First-principles data

When a 2D slab of VSn4Se10 [#12] (1-layer slab) is calculated with HSE06+D3(BJ) (remark: doubtful: this k-mesh is coarse for a metal), the work function is 6.35 eV.